We ran optB88-vdW//rev-vdW-DF2 on the reaction SiH3CH3* → SiH2CH3* + H* on Ni/Si-terminated NiSi(111) precovered with 1.9 (EtCp) per nm² (1.54 nm² cell) (remark: the same calculation in rev-vdW-DF2 missed its lab check on clean surfaces' barriers; any barrier to entering the layer is left out; no saddle was found on the path) and found that its energy of the proposed path's top relative to the gas-phase reactant is -0.31 eV. We ran optB88-vdW//rev-vdW-DF2 on the dissociation of Al(CH₃)₂Cl* into Al(CH₃)Cl* and CH₃* on the Al/Co-terminated CoAl(110) surface precovered with 17.6 Co atoms per nm² (slab cell with a surface area of 0.91 nm²) (remark: the same calculation in rev-vdW-DF2 missed its lab check on clean surfaces' barriers; no saddle, as the path falls straight to the products; a reactant or product has no intact minimum; further bonds break past the saddle) and found that its energy of the proposed path's top relative to the gas-phase reactant is -1.85 eV. When the reaction Co(iPr-dad)2* → Co(iPr-dad)* + iPr-dad* on Co/Si-terminated CoSi(100) precovered with 2.6 CH3 per nm² (1.56 nm² cell, iPr-dad: 1,4-diisopropyl-1,4-diazabutadiene) is calculated with RPBE//rev-vdW-DF2 (remark: any barrier to entering the layer is left out; no saddle, and the path may rise further), the energy of the proposed path's top relative to the gas-phase reactant is 3.03 eV.